Task: estimate the r2SCAN result for one impact of a neutral 50 eV Ar atom on bare Si(111), with adatoms and rest atoms (2×2) (incident along the normal, on a line that passes 1.28 Å from Si 1.3 Å below the top and 1.35 Å from Si 1.8 Å below the top, slab at 0 K) (remark: not checked against measurements; not converged with the k-mesh; one trajectory, not a mean).
Answer: post-impact energy change, relaxed slab holding the Ar plus departed species at rest, referenced to the pristine slab plus free projectile 13.06 eV

Task: estimate the LAK on r²SCAN geometries result for an O atom (bonded to 2 Ga and 1 Zn at 1.82 to 2.06 Å) in a-Ga-Zn-O (cation ratio Ga:Zn = 1:1) (defect-free quenched configuration #3) (remark: such values missed their lab check; a learned potential made the glass).
Answer: ¹⁷O quadrupole coupling constant (C_Q) 4.94 MHz

Q: What does transition-state theory on HSE06-D3(BJ)//r²SCAN+rVV10 give for the etch step (*Ge)2(*GeH)Si(OH) + H2O(g) → (*Ge)(*GeH)Si(OH)2 + *GeH (H2O breaking the Si-Ge back bond) on (100)-oriented Si0.5Ge0.5 with every surface dimer passivated as Si–OH and Ge–H, on alternate sides of the dimer row (site: Si, initial bonds: O 1.66 Å, Ge 2.38 Å, Ge 2.39 Å, Ge 2.46 Å, bond broken: 2.39 Å, cell area: 1.22 nm²) (remark: r2SCAN+rVV10 missed its lab check on barriers; one random arrangement of the alloy)?
A: The base-10 logarithm of the reaction rate in s⁻¹ per unoccupied site, starting from the gaseous reactant at 1 Torr and 25 °C is -14.6, the base-10 logarithm of the reaction rate in s⁻¹ per unoccupied site, starting from the gaseous reactant at 1 Torr and 250 °C is -7.8, the base-10 logarithm of the reaction rate in s⁻¹ per unoccupied site, starting from the gaseous reactant at 1 Torr and 600 °C is -4.0, the log10 of the rate constant in s⁻¹ for reaction from the adsorbed state at 25 °C is -13.8, the log10 of the rate constant in s⁻¹ for reaction from the adsorbed state at 250 °C is -2.9 and the log10 of the rate constant in s⁻¹ for reaction from the adsorbed state at 600 °C is 2.9.

Q: What does BEEF-vdW on rev-vdW-DF2 geometries give for an ordered monolayer of the carboxylic acid C19H38O2 (R-COOH → RCOO* + ½ H2, R = octadecyl) on bare Pd(111) substrate (molecular coverage 3.81 nm⁻², 1 per periodic cell) (remark: not checked against measurements; r2SCAN+rVV10's magnetism here may be an artefact)?
A: The reaction energy per molecule relative to the uncoated surface and gas-phase molecules (negative = favorable) is -1.22 eV and the WF of the uncoated surface is 5.46 eV.

Task: estimate the DLPNO-CCSD(T)/CBS//B3LYP-D4 plus ωB97M-V/SMD solvation result for the aqueous cleavage of the Si-H bond of SiH3-H by NH2O⁻ (3 further explicit waters, etchant at 1 mol/L, associative path) (remark: this method missed its lab check; the change with temperature is unreliable).
Answer: lg(k/s⁻¹) per bond from Eyring theory at 80 °C and c(etchant) = 1 mol/L 0.3

Q: What does HSE06 give for a Sc dopant on a Zr site paired with a Sc dopant on a Zr site in monoclinic ZrO2 (charge -1, spin 1/2, about C1 symmetry, nucleus: Zr with 7 O at 2.05 to 2.24 Å, 2.24 Å from the atom with the most spin) (remark: this charge is never the stable one; the isotropic part lacks core polarization)?
A: The axial hyperfine parameter b of ⁹¹Zr (defined by A∥ = a + 2b) is 0.54 MHz.

Q: What does rev-vdW-DF2 give for the reaction Mo(NH3)Cp2* → Mo(NH2)Cp2* + H* on Mo/N-terminated β-Mo2N(001)?
A: The length of the breaking N-H bond in the transition state is 1.34 angstrom, the magnitude of the TS imaginary frequency with the slab atoms held fixed is 1174 cm^-1, the transition-state net Bader charge of the adsorbate is -1.54 e and the zero-point energy correction to the forward activation energy is -0.15 eV.

Task: estimate the rev-vdW-DF2 result for HCHO* → CH2* + O* on EtCp-precovered Rh(111) (1.9 EtCp/nm²) (supercell area of 1.57 nm²) (remark: this method missed its lab check on clean surfaces' barriers).
Answer: activation energy from the adsorbed reactant 1.03 eV and E_a of the reverse step, with the products adsorbed apart as the reference 1.24 eV

Task: estimate the ωB97M-V/C-PCM//B3LYP-D4 result for the aqueous oxidation of the Si-H bond of Si(SiH3)3-H (a cluster model of silicon) by HO2⁻ (2 further explicit waters, etchant at 1 mol/L, multistep oxidation) (remark: this method missed its lab check; probably too high, as this functional overestimates saddles with a long O-O bond).
Answer: ΔG(TS2) vs. separated reactants (O–H formation, Si–H and O–O scission, H transfer, 25 °C) 88.8 kJ mol⁻¹

Q: What does HSE06 give for interstitial O near the interface of orthorhombic Hf0.5Zr0.5O2(100) on amorphous SiO2 (1.2 Å into the amorphous SiO2 from interface 1, bonded to 1 O + 1 Si at charge +2, bonded to 1 Hf + 1 Si at charge -2) (remark: one site in one model; not converged with the cell's size; this method missed its lab check)?
A: The spacing of the (q/q−1) and (q+1/q) charge transition levels, U_eff = ε(q/q−1) − ε(q+1/q), at q = -1 is -0.78 eV.

Task: estimate the RPBE ΔSCF on r²SCAN+rVV10 geometries result for an F atom (in F5W; bonded to W; F-W 1.83 Å; one of 2 alike) of the adsorbed product of the step WF6 → WF5* + F* on (0001) face of ruthenium with 25% of its hcp hollows filled by oxygen in a 2×2 superstructure (θ = 0.99 nm⁻²) (remark: its lab check passed, but had no case like this; the product may have lower forms).
Answer: F 1s binding energy (referenced to the Fermi level, calibrated to one measured line) 684.90 eV

Task: estimate the HSE06 result for a Rh dopant on a Cd site in sphalerite-type CdTe (remark: spin-orbit coupling matters here, and is left out; less sure for a partly filled d or f shell; a charge may not be stable).
Answer: donor level (+1/0) above E_v 0.03 eV and donor ionization energy (+1/0) 1.54 eV

Task: estimate the r²SCAN+rVV10//rev-vdW-DF2 result for an adlayer of AlCl on Al-terminated NiAl(100) (1.0 nm² cell) (remark: not checked against measurements).
Answer: average adsorption energy per adsorbate at a coverage of 1.0 nm⁻² (negative if bound) -3.07 eV, average adsorption energy per adsorbate at a coverage of 3.0 nm⁻² (negative if bound) -2.97 eV, average adsorption energy per adsorbate at a coverage of 4.0 nm⁻² (negative if bound) -2.94 eV, average adsorption energy per adsorbate at a coverage of 5.0 nm⁻² (negative if bound) -2.85 eV, average adsorption energy per adsorbate at a coverage of 6.0 nm⁻² (negative if bound) -2.82 eV and average adsorption energy per adsorbate at a coverage of 7.0 nm⁻² (negative if bound) -2.76 eV

Q: What does DD-PBE0 on HSE06 geometries give for a Ga dopant on a Si site paired with a Zr dopant on a Si site in alpha-quartz SiO2 (charge 0, spin 1/2, about C1 symmetry, nucleus: Si with 4 O at 1.60 to 1.62 Å, 3.46 Å from the atom with the most spin) (remark: HSE06, which gave the structure, may spread the hole too far)?
A: The ∫(ρ↑ − ρ↓) dV over the atom's Voronoi cell is 0.000 electrons.

Q: What does PBEsol give for a single iridium adatom supported on monolayer HfS2 in the 1T phase (remark: the same calculation in r2SCAN+rVV10 missed its lab check on metal adatoms)?
A: The adsorption energy relative to the free atom (negative = bound) is -6.152 eV.

Q: What does optB88-vdW//rev-vdW-DF2 give for the reaction NbBr5* → NbBr4* + Br* on Si-terminated NbSi2(10-12) precovered with 6.5 Br per nm² (1.53 nm² cell) (remark: the same calculation in rev-vdW-DF2 missed its lab check on clean surfaces' barriers; the surface itself rearranges; the barrier may be far too high, as the top wasn't joined to the reactant; no saddle, as the path falls straight to the products)?
A: The activation energy along the proposed path, from the adsorbed reactant is 0.48 eV.